First-principles data

trigonal InGa3Te4 (P3m1), -1% [1-100] uniaxial strain / PBE+D3(BJ) / calculated Eg (direct) 0.317 eV